monoclinic Ti3Mo5 (space group C2/m), (010) surface plane, 9.0 Å film by HSE06 -> computed E_g 0.00 eV
cubic AuBiAs (space group P2_13), (001) surface plane, 9.8 Å film by r²SCAN -> surface energy 0.39 J m⁻²
VW2Cr3 (space group P4/mmm) by HISS -> computed E_g 0.00 eV
Ag3PSe4 (space group I-42m) by PET-OMAD-S (machine-learned potential) -> elastic stiffness constant C44 18.08 GPa, max. Γ phonon freq. (computed cell) 370.5 1/cm, Poisson's ratio (Hill) 0.391, isotropic aggregate V_P 3.580 km s⁻¹, transverse elastic wave velocity in the polycrystal 1.513 km s⁻¹, Debye temperature from elastic constants 176.0 K
rhombohedral AuAlS2 (space group R-3m), (11-20) surface plane, 12.3 Å film by HSE06 -> electron affinity 3.82 eV
orthorhombic magnesium orthosilicate (space group Fddd), (001) surface plane, 8.1 Å film by r²SCAN -> E_vac − E_VBM 7.05 eV
hexagonal Ni3Sn, In dopant on a Sn site (In_Sn), 1 in 6 by LDA (remark: doubtful: the average over energy may be far from the value at the Fermi level itself, and can even change the other way) -> density of electronic states g(E) within roughly 0.4 eV on either side of the Fermi level 0.909 states/eV per atom
CsSrSb (space group P4/nmm) by HSE06 -> length of lattice vector a 5.724 Å, c lattice constant 8.870 Å, D_calc 3.911 g/cm3, average nearest-neighbour interatomic distance 3.515 Å, mean Cs NN distance 3.875 Å
1T-VSe2 (space group P-3m1), Si substituting for Se, 1 in 18 by BEEF-vdW -> density of electronic states g(E) within roughly 0.4 eV on either side of the Fermi level 0.679 states/eV per atom, spin polarization near the Fermi level 15.88 %, M_tot per cell 5.578 μ_B, maximum site-projected spin moment 1.098 μ_B
La5Cu4Zn (space group P4/mmm), (110) surface, 7.6 Å film by HSEsol -> density of electronic states g(E) within roughly 0.2 eV on either side of the Fermi level 0.810 states/eV per atom
orthorhombic Sr4SiGeO8 (space group F222) by PBEsol -> volume per atom 15.4 Å³ per atom
hexagonal GdOs2 (space group P6_3/mmc), (10-10) surface plane, 4.6 Å film by PBEsol -> net magnetic moment μ 2.30 μB per atom